Calculated properties

When N on O's site next to interstitial H in HfSiO4 in I41/amd (charge +1, spin 1/2, about C1 symmetry, nucleus: O with 1 Si at 1.64 Å and 2 Hf at 2.12 to 2.31 Å, 2.77 Å from the atom with the most spin) is calculated with PBEsol on HSE06 geometries (remark: this charge is never the stable one; the sign means little, as η is near 1), the quadrupolar coupling constant χ of oxygen-17 is -2.61 MHz. When a nearest-neighbor H_i–H_i pair in MgO (charge -1, spin 1/2, about D2h symmetry, nucleus: O with 6 Mg at 2.05 to 2.19 Å and 1 H at 2.21 Å, 2.21 Å from the atom with the most spin, mean of 4 alike) is calculated with r2SCAN on HSE06 geometries (remark: this charge is never the stable one), the quadrupolar coupling constant χ of oxygen-17 is 0.62 MHz and the atomic spin population (Voronoi partitioning) is 0.048 electrons. We ran r2SCAN on HSE06 geometries on Co_Zn in ZnO (charge +1, spin 2, about Cs symmetry, nucleus: O with 4 Zn at 1.96 to 2.00 Å, 3.2 Å from the atom with the most spin) and found that its quadrupolar coupling constant χ of oxygen-17 is 0.25 MHz and its atomic spin population (Voronoi partitioning) is -0.001 electrons. We ran HSE06 on interstitial Ta in monoclinic HfO2 in P21/c (charge +2, spin 1/2, about C1 symmetry, nucleus: O with 1 Ta at 2.12 Å and 4 Hf at 2.13 to 2.44 Å, 2.12 Å from the atom with the most spin) (remark: the sign means little, as η is near 1) and found that its quadrupolar coupling constant χ of oxygen-17 is 2.02 MHz and its EFG asymmetry parameter η is 1. When a nearest-neighbor N_O–Sn_Si pair in low quartz (SiO2) (charge 0, spin 1/2, about C1 symmetry, nucleus: O with 1 Si at 1.60 Å and 1 Sn at 1.92 Å, 3.12 Å from the atom with the most spin) is calculated with r2SCAN on HSE06 geometries, the quadrupolar coupling constant χ of oxygen-17 is -5.43 MHz and the atomic spin population (Voronoi partitioning) is 0.012 electrons. When O_i in c-In2O3 (charge -1, spin 1/2, about C1 symmetry, nucleus: O with 4 In at 2.15 to 2.43 Å and 1 O at 2.23 Å, part of the defect and with the most spin) is calculated with r2SCAN on HSE06 geometries (remark: this charge is never the stable one), the quadrupolar coupling constant χ of oxygen-17 is -11.3 MHz and the atomic spin population (Voronoi partitioning) is 0.618 electrons. We ran PBEsol on HSE06 geometries on As_O in monoclinic ZrO2 in #14 (charge +2, spin 1/2, on the O site with 3 Zr at a mean 2.09 Å, about C1 symmetry, nucleus: O with 3 Zr at 2.10 to 2.23 Å and 1 As at 2.28 Å, 2.28 Å from the atom with the most spin) (remark: this charge is never the stable one; the sign means little, as η is near 1) and found that its quadrupolar coupling constant χ of oxygen-17 is 1.88 MHz. When O_i in cubic Y2O3 (charge -1, spin 1/2, about C1 symmetry, nucleus: O with 4 Y at 2.26 to 2.46 Å and 1 O at 2.29 Å, part of the defect and with the most spin) is calculated with r2SCAN on HSE06 geometries (remark: this charge is never the stable one), the quadrupolar coupling constant χ of oxygen-17 is -11.5 MHz and the atomic spin population (Voronoi partitioning) is 0.615 electrons. When a nearest-neighbor F_O–V_Si pair in sinoite (Si2N2O) (charge -1, spin 1, about C1 symmetry, nucleus: O with 2 Si at 1.62 to 1.63 Å, 5.27 Å from the atom with the most spin) is calculated with r2SCAN on HSE06 geometries, the quadrupolar coupling constant χ of oxygen-17 is -5.06 MHz and the atomic spin population (Voronoi partitioning) is 0.012 electrons. We ran r2SCAN on HSE06 geometries on V_Al in θ-Al2O3 (charge +2, spin 3/2, on the Al site with 4 O at a mean 1.77 Å, about C1 symmetry, nucleus: O with 1 O at 1.32 Å and 2 Al at 1.92 to 2.10 Å, 5.35 Å from the atom with the most spin) (remark: a lower, rearranged state exists; the state is in doubt; the ground state is unsure) and found that its quadrupolar coupling constant χ of oxygen-17 is -14.5 MHz and its atomic spin population (Voronoi partitioning) is 0.305 electrons. We ran r2SCAN on HSE06 geometries on V_Ga in InGaZnO4 in #10 (Ga and Zn ordered in rows, charge 0, spin 1/2, about C1 symmetry, nucleus: O with 1 O at 1.32 Å and 2 Zn at 2.11 to 2.15 Å, 1.32 Å from the atom with the most spin) (remark: the state is in doubt) and found that its quadrupolar coupling constant χ of oxygen-17 is -13.9 MHz and its atomic spin population (Voronoi partitioning) is 0.394 electrons. We ran r2SCAN on HSE06 geometries on a vacancy of Ga in beta-Ga2O3 in C2/m (charge -2, spin 1/2, on the Ga site with 4 O at a mean 1.84 Å, about Cs symmetry, nucleus: O with 2 Ga at 1.98 Å, with the most spin) (remark: the state is in doubt) and found that its quadrupolar coupling constant χ of oxygen-17 is -13.9 MHz and its atomic spin population (Voronoi partitioning) is 0.890 electrons. When Al_Ti in anatase TiO2 (charge 0, spin 1/2, about Cs symmetry, nucleus: O with 2 Ti at 1.88 to 2.00 Å and 1 Al at 1.89 Å, 2.65 Å from the atom with the most spin, mean of 2 alike) is calculated with r2SCAN on HSE06 geometries (remark: a lower, rearranged state exists), the quadrupolar coupling constant χ of oxygen-17 is -1.04 MHz and the atomic spin population (Voronoi partitioning) is 0.048 electrons. When Ga_Hf in ordered Hf0.5Zr0.5O2 in #7 (polar orthorhombic phase, Hf and Zr in alternate (001) planes, charge -2, spin 1/2, about C1 symmetry, nucleus: O with 1 Ga at 1.99 Å and 2 Zr at 2.01 to 2.13 Å, 1.99 Å from the atom with the most spin) is calculated with r2SCAN on HSE06 geometries (remark: this charge is never the stable one), the quadrupolar coupling constant χ of oxygen-17 is -2.56 MHz and the atomic spin population (Voronoi partitioning) is 0.032 electrons. When N_O in zircon-type ZrSiO4 (charge 0, spin 1/2, about Cs symmetry, nucleus: O with 1 Si at 1.63 Å and 2 Zr at 2.13 to 2.29 Å, 2.83 Å from the atom with the most spin, mean of 2 alike) is calculated with r2SCAN on HSE06 geometries (remark: the sign means little, as η is near 1), the quadrupolar coupling constant χ of oxygen-17 is -2.45 MHz. When a nearest-neighbor H_i–O_i pair in 4H-SiC (4H polytype, charge 0, spin 1/2, about C1 symmetry, nucleus: O with 1 C at 1.41 Å and 2 Si at 1.73 to 1.87 Å, part of the defect, 1.87 Å from the atom with the most spin) is calculated with r2SCAN on HSE06 geometries (remark: this charge is never the stable one), the quadrupolar coupling constant χ of oxygen-17 is 9.53 MHz and the atomic spin population (Voronoi partitioning) is 0.011 electrons.